Nb2SnReSe8 in Cm, monoclinic was studied in rev-vdW-DF2 (remark: doubtful: the cell and its end members may not have kept one structure), where its mixing enthalpy with respect to Cm Nb3ReSe8 and Cm Sn3ReSe8 equals 31.05 meV atom⁻¹.